DFT results

La2Cu6Al [P-3m1] was studied in DFT (r2SCAN), where its electronic DOS in a window of about ±0.2 eV centered on the Fermi energy equals 0.513 states/eV per atom.
Within r²SCAN+D3(BJ), Zr4S2Se5Te [P3m1] is found to have a unit cell dimension a of 3.776 Å, a lattice parameter c of 24.71 Å, a ρ of 5.180 g/cm3, a mean NN distance of 2.664 Å, a shortest Se nearest-neighbour distance of 2.658 Å and a longest Se–neighbour distance in the first coordination sphere of 2.704 Å.
tetragonal iron silicide Fe5Si7 [I4mm] (-2% (001) biaxial strain) was studied in DFT (PBEsol), where its unit cell dimension a equals 7.220 Å, its lattice parameter c equals 5.598 Å, its ρ equals 5.415 g/cm3, its mean NN distance equals 2.253 Å, its shortest Fe nearest-neighbour distance equals 2.169 Å and its longest Fe–neighbour distance in the first coordination sphere equals 2.466 Å.
BaNbAs2O8 [P-3m1] was studied in MACE-MPA-0 (machine-learned potential), where its formation energy from the elements equals -2.05 eV atom⁻¹.
In experiments on Se (trigonal, P3121), the hole mass is 1.4 m_e (density-of-states). Within SOGGA, monoclinic elemental selenium [C2/c] is found to have a m_h* (harmonic average over directions) of 0.476 m₀.
trigonal Cd2Au2AsSb [P3m1] was studied in DFT (PBEsol), where its ρ equals 10.39 g/cm3, its mean NN distance equals 2.756 Å, its unit cell dimension a equals 4.390 Å and its avg. NN distance at the Cd site (14 neighbors) equals 3.330 Å.
Within vdW-DF-C09, tetragonal dibarium germanate [I4/mmm] is found to have a formation energy from the elements of -2.65 eV atom⁻¹.
monoclinic LaYFe2CSi2 [Cm] (+2.4% strain along [010], no Poisson relaxation) was studied in r²SCAN+SOC, where its electronic DOS in a window of about ±0.2 eV centered on the Fermi energy equals 0.428 states/eV per atom.
monoclinic strontium tin bromide Sr2SnBr8 [C2/m] was studied in DFT (r2SCAN), where its ρ equals 4.162 g/cm3, its mean NN distance equals 2.753 Å, its unit cell dimension a equals 12.85 Å, its cell parameter along the b axis equals 9.889 Å, its lattice parameter c equals 6.257 Å and its ∠(a, c) of the conventional cell equals 110.5 degrees.
Within HSE06+D3, Si2HCl5 [P21/c] (+3.6% uniaxial strain along [001]) is found to have a unit cell dimension a of 7.396 Å, a cell parameter along the b axis of 12.66 Å, a lattice parameter c of 10.52 Å, a ρ of 1.669 g/cm3, a mean NN distance of 1.894 Å and a shortest Cl nearest-neighbour distance of 2.031 Å.
Within r²SCAN+rVV10, rhombohedral SbInPAs [R3m] (under 4 GPa pressure) is found to have a unit cell dimension a of 3.978 Å, a lattice parameter c of 23.92 Å, a ρ of 5.205 g/cm3, a mean NN distance of 2.573 Å, a shortest In nearest-neighbour distance of 2.448 Å and a longest In–neighbour distance in the first coordination sphere of 2.689 Å.
trigonal Mg2Be4Se3Te3 [P3m1] (in the Cd2Be4Se3Te3 lattice) was studied in hybrid DFT (HSE06), where its calculated E_g (direct) equals 2.042 eV and its m_h* (harmonic average over directions) equals 0.456 m₀.